| Formula | System | Theory | Remark | Reaction threshold energy from thermochemistry at 0 K [eV] |
|---|---|---|---|---|
| gas-phase dissociative ionization e⁻ + GaMe2(OtBu) → GaMe(OtBu) + CH3⁺ + 2 e⁻ | - | r²SCAN-D4//ωB97X-D3(BJ) | not checked against measurements | 13.02 |
| ionizing electron–GaCl$_2$(OSiH$_3$) collision in the gas phase that yields the GaCl$_2$ cation, a neutral SiH$_3$O fragment and 2 free electrons | - | PBE0-D3(BJ)//ωB97X-D3(BJ) | not checked against measurements | 12.37 |
| the gas-phase dissociative ionization e⁻ + CF3OCF=CF2 → CF2OCFCF2⁺ + F + 2 e⁻ | parent molecule: perfluoro(methyl vinyl ether) | ωB97M-V//ωB97X-D3(BJ) | - | 13.41 |
| gas-phase dissociative electron attachment e⁻ + GeMeF3 → GeMeF2 + F⁻ | - | B2GP-PLYP-D3(BJ)//ωB97X-D3(BJ) | not checked against measurements | 2.17 |
| gas-phase dissociative ionization e⁻ + SbEtCl2 → SbCl2 + C2H5⁺ + 2 e⁻ | - | CCSD(T)//ωB97X-D3(BJ) | not checked against measurements | 10.51 |
| the gas-phase dissociative electron attachment e⁻ + HfF2Cl → HfFCl⁻ + F | - | B2GP-PLYP-D3(BJ)//ωB97X-D3(BJ) | not checked against measurements | 5.64 |
| O⁺ fragment ion production via e⁻ + VO(NH$_2$) → V(NH$_2$) + O⁺ + 2e⁻ in the gas phase | - | PBE0-D3(BJ)//ωB97X-D3(BJ) | not checked against measurements | 19.80 |
| gas-phase dissociative electron attachment e⁻ + SiCl3(OMe) → SiCl2(OMe)⁻ + Cl | - | B2GP-PLYP-D3(BJ)//ωB97X-D3(BJ) | not checked against measurements | 2.26 |
| gas-phase dissociative ionization e⁻ + AlCl2(Me-amd) → AlCl2⁺ + Me-amd + 2 e⁻ | Me-amd: N,N'-dimethylacetamidinato | ωB97M-V//ωB97X-D3(BJ) | not checked against measurements | 13.11 |
| EI fragmentation GaCl(NH$_2$)$_2$ + e⁻ → [NH$_2$]⁺ + GaCl(NH$_2$) + 2e⁻ (gas phase) | - | B2GP-PLYP-D3(BJ)//ωB97X-D3(BJ) | not checked against measurements | 14.84 |
| ionizing electron–RhBr(CO)$_3$ collision in the gas phase that yields the RhBr(CO)$_2$ cation, a neutral CO fragment and 2 free electrons | - | PBE0-D3(BJ)//ωB97X-D3(BJ) | not checked against measurements | 10.56 |
| gas-phase dissociative ionization e⁻ + GeMeCl → GeCl + CH3⁺ + 2 e⁻ | - | CCSD(T)//ωB97X-D3(BJ) | not checked against measurements | 12.52 |
| dissociative electron capture by gaseous SO$_2$F to give SO$_2$⁻ and atomic fluorine | - | PBE0-D3(BJ)//ωB97X-D3(BJ) | not checked against measurements | 0.69 |
| electron-induced heterolysis Ir(O$_2$CH)$_2$ → Ir(O$_2$CH)⁺ + O$_2$CH⁻ in the gas phase | - | PBE0-D3(BJ)//ωB97X-D3(BJ) | not checked against measurements | 9.63 |
| gas-phase DEA channel C$_2$F$_5$COF + e⁻ → C$_2$F$_5$⁻ + FCO | parent molecule: pentafluoropropionyl fluoride | B2GP-PLYP-D3(BJ)//ωB97X-D3(BJ) | not checked against measurements | 1.78 |
| gas-phase dissociative electron attachment e⁻ + MoO(Me-amd) → Mo(Me-amd)⁻ + O | Me-amd: N,N'-dimethylacetamidinato | B2GP-PLYP-D3(BJ)//ωB97X-D3(BJ) | not checked against measurements; a ground state's spin is unsure | 7.00 |
| gas-phase dissociative ionization e⁻ + CH2=C=O → CO + CH2⁺ + 2 e⁻ | parent molecule: ketene | B2GP-PLYP-D3(BJ)//ωB97X-D3(BJ) | this method's mean absolute error is over its lab check's limit | 13.64 |
| gas-phase dissociative electron attachment e⁻ + BH2(OSiMe3) → BH2 + OSiMe3⁻ | - | PBE0-D3(BJ)//ωB97X-D3(BJ) | not checked against measurements | 3.63 |
| the gas-phase dissociative ionization e⁻ + HfF4(C2H4) → HfF3(C2H4)⁺ + F + 2 e⁻ | - | ωB97M-V//ωB97X-D3(BJ) | not checked against measurements | 13.21 |
| gas-phase ion-pair formation e⁻ + InMe(OH2) → InMe⁻ + H2O⁺ + e⁻ | - | B2GP-PLYP-D3(BJ)//ωB97X-D3(BJ) | not checked against measurements | 12.60 |
| gas-phase dissociative electron attachment e⁻ + tBuCl → CH3CClCH3⁻ + CH3 | parent molecule: tert-butyl chloride | r²SCAN-D4//ωB97X-D3(BJ) | not checked against measurements | 2.91 |
| the gas-phase dissociative electron attachment e⁻ + SnO2 → SnO + O⁻ | - | PBE0-D3(BJ)//ωB97X-D3(BJ) | not checked against measurements | 0.99 |
| the gas-phase dissociative electron attachment e⁻ + InH(OH)2 → In(OH)2 + H⁻ | - | PBE0-D3(BJ)//ωB97X-D3(BJ) | not checked against measurements | 2.16 |
| Br⁻ production by DEA to gas-phase WBr₅ with WBr₄ as the neutral fragment | - | PBE0-D3(BJ)//ωB97X-D3(BJ) | not checked against measurements | -1.17 |
| electron-impact ion-pair formation from gas-phase W(CO)$_2$(NH$_3$) producing W(CO)(NH$_3$)⁻ and CO⁺ | - | CCSD(T)//ωB97X-D3(BJ) | not checked against measurements | 15.39 |
| ionizing electron–AlF(NH$_2$) collision in the gas phase that yields the AlF cation, a neutral NH$_2$ fragment and 2 free electrons | - | CCSD(T)//ωB97X-D3(BJ) | not checked against measurements | 12.00 |
| gas-phase dissociative ionization e⁻ + BCl3(SMe2) → BCl2(SMe2)⁺ + Cl + 2 e⁻ | - | PBE0-D3(BJ)//ωB97X-D3(BJ) | not checked against measurements | 10.28 |
| RuH$_2$F + F⁻ channel of DEA to gaseous RuH$_2$F$_2$ | - | CCSD(T)//ωB97X-D3(BJ) | not checked against measurements; a species has a lower, rearranged form | 1.57 |
| the gas-phase ion-pair formation e⁻ + B(iPr)Cl2 → B(iPr)Cl⁺ + Cl⁻ + e⁻ | - | CCSD(T)//ωB97X-D3(BJ) | not checked against measurements | 8.17 |
| the gas-phase dissociative ionization e⁻ + Re(OMe) → Re + OCH3⁺ (rearranged) + 2 e⁻ | - | CCSD(T)//ωB97X-D3(BJ) | not checked against measurements | 9.86 |
| the gas-phase dissociative ionization e⁻ + RhFCl → RhF⁺ + Cl + 2 e⁻ | - | r²SCAN-D4//ωB97X-D3(BJ) | not checked against measurements | 12.77 |
| dissociative electron capture by gaseous MoHCl to give MoCl⁻ and atomic hydrogen | - | CCSD(T)//ωB97X-D3(BJ) | not checked against measurements; a ground state's spin is unsure | 1.22 |